DFT results

Within DD-r2SCANH with spin-orbit coupling, Ca2SbN3 (C2/m) is found to have a calculated band gap of 2.7 eV.
Within r2SCAN meta-GGA, TaMnSi (Pnma) (elements: metals) is found to have a minimum swap energy ΔE_swap over pairs of unlike atoms of 2.28 eV.
When SrO (Fm-3m) is measured, the bulk modulus is 91 GPa. Within DFT (PBEsol), rock-salt strontium monoxide is found to have a compression modulus of 94 GPa.
the ordered MgTe0.75S0.25(100) surface (Pmm2) was studied in r2SCAN+rVV10, where its surface energy per unit area equals 0.5 J m-2.
Within HSE06 hybrid DFT, Rb2NaLiSr4I12 (C2/m) is found to have a calculated band gap of 5.0 eV.
KTlO2 (R-3m) was studied in the study of doping limits (r2SCAN, against HSE06's band edges), where its E_pin(p-type) − E_VBM equals 0.93 eV and its n-type pinning energy below the CBM equals -0.92 eV.
the TaWPt2(112) surface (I-4m2) was studied in r2SCAN meta-GGA, where its work function Φ equals 5.0 eV.
Within r2SCAN meta-GGA, the CaHf15C8N8(010) surface (Pm) (remark: on the CaHf3CN3 side of (010), C next to Hf, H to C) is found to have an E_ads(dissociated CH4, adjacent fragments, r2SCAN) of 0.10 eV.
Within r2SCAN meta-GGA, ThPtIn (P-62m) is found to have a compression modulus of 123 GPa.
Within r2SCAN meta-GGA, Au3Sc2GaO6 (C2/m) is found to have a density ρ of 8.87 g/cm³ and a cohesive energy E_c of 5.22 eV atom⁻¹.
Within r2SCAN meta-GGA, Li2La8Si6O25 (P3) is found to have an energy gain upon hole self-trapping of 0.89 eV and a self-trapped hole level depth of 2.42 eV.
CuPS3 (P42/mnm) was studied in r2SCAN+rVV10, where its density ρ equals 3.11 g/cm³, its formation energy with respect to competing phases equals -6 meV per atom and its cohesive energy E_c equals 3.69 eV atom⁻¹.